First-principles data

MgZnO2 [R-3m], neutral Zn vacancy, 28-atom cell, from the pure elements | DFT-PBEsol | formation energy: 4.90 eV
Ga₂Al₂GeO₈ [C2/m, #12], neutral interstitial Ge (Geᵢ), 26-atom simulation cell, with respect to the elemental phases | AM05 (remark: doubtful: it includes the strain energy of another functional's geometry) | formation energy: 4.95 eV